Simulation summary

| crystal | symmetry | system | method | remark | result |
|---|---|---|---|---|---|
| Hf3TeS5 | P31m | - | r²SCAN+D3(BJ) | - | formation enthalpy -1.7 eV per atom |
| AsS | C2/c | - | TASK | - | m_h* (harmonic average over directions) 0.741 mₑ |
| BaRuPF | P4/nmm | ε_[100] = +1%, uniaxial | LDA | - | N(E) within ~0.2 eV of E_F 0.319 states/eV per atom |
| Hf2WRu3Si3 | Amm2 | - | PBEsol | - | V/N 15 A^3/atom |
| C4H4Cl2 | P-1 | at 4.5 GPa | evGW@r²SCAN | - | calculated minimum direct energy gap 4.894 eV |
| C4H8N10O8 | P-1 | - | ωB97X | - | calculated minimum direct energy gap 8.677 eV |
| Ba2CdN2 | I4/mmm | ε_[110] = +1%, uniaxial | r2SCAN | doubtful | distance from barium to the closest atom in its first coordination shell 2.599 Å; maximum first-shell Ba–neighbour separation r_max 2.599 Å |
| CoPtSi4 | P4/mmm | - | PBEsol | without LO-TO splitting | top zone-centre optical mode 419 cm-1 |